SrAgInF$_{6}$ in P4$_{2}$nm by DFT (r2SCAN) -> mean atoms-in-molecules (AIM) basin volume for Ag 21.2 Å^3, mean atoms-in-molecules (AIM) basin volume for Sr 17.7 Å^3, mean atoms-in-molecules (AIM) basin volume for In 11.3 Å^3, mean atoms-in-molecules (AIM) basin volume for F 17.0 Å^3
EuMgRuH$_{6}$ in F-43m by DFT (r2SCAN) -> mean atoms-in-molecules (AIM) basin volume for Eu 17.4 Å^3, mean atoms-in-molecules (AIM) basin volume for Mg 6.6 Å^3, mean atoms-in-molecules (AIM) basin volume for Ru 17.4 Å^3, mean atoms-in-molecules (AIM) basin volume for H 7.8 Å^3
Zr$_{2}$TiN in Immm by DFT (r2SCAN) -> mean atoms-in-molecules (AIM) basin volume for Zr 19.4 Å^3, mean atoms-in-molecules (AIM) basin volume for Ti 16.4 Å^3, mean atoms-in-molecules (AIM) basin volume for N 12.5 Å^3
Au$_{6}$Zn$_{6}$Ga in P6/mmm by DFT (r2SCAN) -> mean atoms-in-molecules (AIM) basin volume for Au 21.0 Å^3, mean atoms-in-molecules (AIM) basin volume for Zn 11.7 Å^3, mean atoms-in-molecules (AIM) basin volume for Ga 16.6 Å^3
Hf$_{4}$PdAl in I422 by DFT (r2SCAN) -> mean atoms-in-molecules (AIM) basin volume for Hf 19.1 Å^3, mean atoms-in-molecules (AIM) basin volume for Pd 24.4 Å^3, mean atoms-in-molecules (AIM) basin volume for Al 17.9 Å^3
CaPtAs$_{2}$ in P2/m by DFT (r2SCAN) -> mean atoms-in-molecules (AIM) basin volume for Ca 13.8 Å^3, mean atoms-in-molecules (AIM) basin volume for Pt 25.6 Å^3, mean atoms-in-molecules (AIM) basin volume for As 23.8 Å^3
La$_{4}$Si$_{7}$ in C2/m by DFT (r2SCAN) -> mean atoms-in-molecules (AIM) basin volume for La 23.4 Å^3, mean atoms-in-molecules (AIM) basin volume for Si 23.3 Å^3
Tl2Ni3PdSe6 in P-3m1 by DFT (r2SCAN) -> mean atoms-in-molecules (AIM) basin volume for Tl 28.1 Å^3, mean atoms-in-molecules (AIM) basin volume for Ni 12.2 Å^3, mean atoms-in-molecules (AIM) basin volume for Pd 16.1 Å^3, mean atoms-in-molecules (AIM) basin volume for Se 26.3 Å^3
Cs$_{2}$Ag$_{2}$TiSe$_{4}$ in C222 by r2SCAN+rVV10 -> mean atoms-in-molecules (AIM) basin volume for Cs 36.8 Å^3, mean atoms-in-molecules (AIM) basin volume for Ag 23.0 Å^3, mean atoms-in-molecules (AIM) basin volume for Ti 10.7 Å^3, mean atoms-in-molecules (AIM) basin volume for Se 35.0 Å^3
Zn$_{2}$GaV$_{3}$O$_{8}$ in R-3 by r2SCAN+U -> mean atoms-in-molecules (AIM) basin volume for Zn 10.7 Å^3, mean atoms-in-molecules (AIM) basin volume for Ga 6.9 Å^3, mean atoms-in-molecules (AIM) basin volume for V 7.8 Å^3, mean atoms-in-molecules (AIM) basin volume for O 12.0 Å^3
C7H13N3O3 in P-1 by r2SCAN+rVV10 -> mean atoms-in-molecules (AIM) basin volume for C 6.9 Å^3, mean atoms-in-molecules (AIM) basin volume for H 5.2 Å^3, mean atoms-in-molecules (AIM) basin volume for O 16.5 Å^3, mean atoms-in-molecules (AIM) basin volume for N 12.9 Å^3
Nb$_{2}$RuPd in P4/mmm by DFT (r2SCAN) -> mean atoms-in-molecules (AIM) basin volume for Nb 14.0 Å^3, mean atoms-in-molecules (AIM) basin volume for Ru 17.3 Å^3, mean atoms-in-molecules (AIM) basin volume for Pd 18.7 Å^3